DFT results

Crystal, Space group, Functional, Remark, Result
Ag₂CuPSe₄, I4̄, PBEsol, -, calculated smallest direct gap 0.164 eV
F₄N₂Ta, P1̄, LDA, doubtful: it includes the strain energy of another functional's geometry, ΔH_f -2.1 eV per atom
Ag2PbGeS2Se2, C2, PBEsol, -, ⟨d⟩ from the Ge site to its 4 NNs 2.306 Å
K3Nb2BiO9, P-3m1, r2SCAN, -, calculated smallest direct gap 2.005 eV
hafnium zirconium titanium nitride HfZr₂TiN₄, Pmmm, PBEsol, -, elastic-constant Debye temperature T_D 651.7 K
intermetallic Ni₃Ag, Pm3̄m, PBEsol, -, elastic constant C12 157.9 GPa; elastic constant C44 112.5 GPa; largest local spin magnetic moment μ_spin 0.508 Bohr magnetons; VRH Poisson's ratio 0.316; longitudinal sound velocity v_l (polycrystalline) 5.463 km/s; transverse elastic wave velocity in the polycrystal 2.833 km/s
intermetallic Y₁₀ZnIn, I4/mmm, HISS, -, volume 32 A^3/atom
strontium tin lead bromide Sr₂SnPbBr₈, C2/m, rVV10, -, electron band mass 0.67 mₑ